First-principles data

## hydroxylated α-cristobalite SiO2(101) (single silanols, 4.9 OH/nm²), those unreacted O-H bonds that were held in place (4 per cell) around the step O-HfI3* + H2S → O-HfI2(SH)* + HI (earlier: HfI4 binds at O-H and loses I as HI), 1.6 nm² cell
finite-field PBEsol results
remark: not checked against measurements; each bond is taken as a local mode
summed IR stretch intensity (before the step, E ⊥ surface): 253 km/mol